First-principles data

Q: What does r2SCAN on r2SCAN+rVV10 geometries give for one CH4 molecule in normal-density SiO2 continuous random network generated by bond switching (at the bottleneck of one simulation cell, within a ring of 7 Si and 7 O, centered 2.23 Å from the nearest atom of the unperturbed glass, shortest contact H···O 1.95 Å) (remark: not checked against measurements; the glass is a bond-switching model)?
A: The permeation barrier (highest point on the lowest-barrier path through the glass, relative to the free gas) is 1.61 eV and the energy barrier for diffusion along the easiest path through the glass (highest point minus lowest-energy site) is 1.55 eV.